Computed values

LDA gives a two-dimensional crystal of Zr₂Se₃S (biaxially strained in plane by -1.5%) a strain-induced change in total energy of 5.105 meV/atom and a mean normal membrane stress (tension positive) of -1.436 N/m.

PBEsol gives vanadium manganese arsenide (VMnAs) [P4/nmm] ((100) biaxial strain, ε∥ = +2.25%, ε⊥ = 0) a theoretical bandgap of 0.00 eV.